Calculated properties

[r²SCAN] a-InGaZnO₄ (low density, 4.75 g/cc), Ga atom (bonded to 4 O; 2.82 Å from the defect) at an O vacancy (charge +2; the missing O was bonded to 2 In and 1 Ga; nearest metals Ga at 2.0 Å, In at 2.4 Å, Zn at 2.8 Å, Ga at 2.8 Å and In at 2.8 Å) (remark: not checked against measurements; a learned potential made the glass; includes a lasting rearrangement of the glass; without the cell's charged background, about 0.2 eV higher per unit of positive charge; with the core hole its sign may differ): Ga 1s XPS binding energy shift (initial-state approximation) referenced to the mean of all Ga sites in the defect-free film = 0.60 eV, ΔE_B(Ga 1s, initial state) with respect to the same site in the defect-free cell = 0.21 eV